DFT results

Within PBE, CaAcRh4 (space group F-43m) is found to have a formation energy of -0.48 eV per atom.
tetragonal HoAlSiO (space group P4/nmm) was studied in r2SCAN, where its ρ equals 5.70 g cm⁻³.
trigonal AgMgScCl$_6$ (space group P312) was studied in r²SCAN+rVV10, where its net spin moment equals 0.00 μB per atom.
Within r2SCAN, tetragonal LaBiO$_2$Cl$_2$ (space group P4/nmm) is found to have a formation energy of -2.45 eV per atom.
Within r2SCAN, LiHoIn2 (space group Cmcm) is found to have an electrical resistivity of a square nanowire 8 nm wide at room temperature (r2SCAN) of 40.9 micro-ohm cm.
Within PBEsol, BeGeF4 (space group Pmn21) is found to have a ρ of 3.18 g cm⁻³.
tetragonal Mg$_2$Ru$_2$Ge (space group I4/mmm) was studied in r2SCAN (remark: the magnetic order is undecided), where its site magnetic moment (max.) equals 0.32 μ_B, its J$_s$ equals 0.10 T, its spin polarization ratio at the Fermi energy (absolute value) equals 66 % and its magnetic energy difference ΔE = E$_{other}$ − E$_{FM}$ (lowest-energy other order) equals 2 meV per magnetic atom.
Within HSE06, rhombohedral BaZn$_3$V$_2$O$_8$(OH)$_2$ (space group R-3m) is found to have a computed band gap of 4.66 eV.
hexagonal Cs$_2$W$_3$O$_9$(TeO$_3$) (space group P6$_3$) was studied in HSE06, where its computed smallest direct band-gap energy E$_g$,dir equals 4.09 eV and its computed band gap including spin-orbit coupling equals 3.86 eV.
Within r2SCAN, orthorhombic Rb$_2$Pd$_3$S$_4$ (space group Fmmm) is found to have a V/N of 25.0 Å³/atom.
orthorhombic BiThO$_3$(IO$_3$) (space group Pca2$_1$) was studied in r²SCAN+D4, where its net spin moment equals 0.00 μB per atom.
trigonal LaSiI (space group P-3m1) was studied in r2SCAN, where its V/N equals 31.7 Å³/atom.
monoclinic Sb$_2$Te (space group C2/c) was studied in r²SCAN with spin-orbit coupling, where its E$_{inv}$ (r2SCAN, negative for inverted bands) equals -0.74 eV.
Within PBEsol, orthorhombic Na$_2$MgSiS$_4$ (space group Pmn2$_1$) is found to have a V/N of 23.6 Å³/atom.
tetragonal BaCdSbH (space group P4/nmm) was studied in r²SCAN+rVV10, harmonic, where its upper limit of the r2SCAN phonon spectrum equals 878 1/cm, its frequency of the leading phonon instability in r²SCAN (negative, 0 if no mode is unstable) equals 0 1/cm, its lowest zone-center optical phonon frequency from r2SCAN (imaginary modes shown as negative) equals 49 1/cm, its average vibrational frequency of Ba (r2SCAN) equals 84 1/cm, its r2SCAN rms vibrational amplitude of Ba per Cartesian direction at 0 K equals 0.0414 Å and its r²SCAN average force constant of barium equals 69 N/m.
rhombohedral PdGaO$_2$ (space group R-3m) was studied in PBE, where its minimum plasma frequency over all directions equals 1.09 eV, its ħω_p (largest principal component) equals 4.41 eV, its √⟨v_F²⟩ equals 6.76 10⁵ m/s, its resistivity–mean free path product equals 25.1 10⁻¹⁶ Ω m², its resistivity–mean free path product along the most favorable axis equals 17.2 10⁻¹⁶ Ω m² and its resistivity times electron mean free path along the axis where the product is largest equals 279.6 10⁻¹⁶ Ω m².
Within r²SCAN+D4, AuSbTe (space group C2/c) is found to have a net spin moment of 0.00 μB per atom.
Within r²SCAN+rVV10, trigonal Na$_4$ZnPCl$_3$ (space group P-3m1) is found to have a computed Kane energy E$_P$ of the lowest direct interband transition of 5.94 eV.
Within r²SCAN with independent particles and HSE06's gap, orthorhombic NaLi$_2$H$_3$ (space group Immm) (gap: HSE06, wavelength: 589, thickness: 500) is found to have a spread of the absorption onset energy E$_{onset}$ between polarisations of 0.20 eV, an optical absorption coefficient α at 589 nm of 0.00 per μm, an IPA optical dielectric constant of 3.10 and a V-number of 18.0.
Within PBEsol with the coupling to phonons, tetragonal AuTl$_2$ (space group I4/mcm) is found to have a γ of 4.43 mJ/(mol K²).
cubic Li$_6$MgBr$_6$Cl$_2$ (space group Fm-3m) was studied in HSE06, where its computed smallest direct band-gap energy E$_g$,dir equals 6.21 eV.
Ba2YAsO6 (space group Fm-3m) was studied in r2SCAN, where its high-frequency relative permittivity equals 4.14, its minimum optical phonon frequency at q = 0 equals 122 1/cm and its ω$_{max}$(Γ) with LO–TO splitting equals 740 1/cm.
Within optB86b-vdW, tetragonal ZnWO$_2$Cl$_4$ (space group I-4m2) is found to have a net spin moment of 0.00 μB per atom.
Within r²SCAN+rVV10, Sc2MoO6 (space group P312) is found to have a ρ of 4.51 g cm⁻³ and a cohesion energy of 6.57 eV per atom.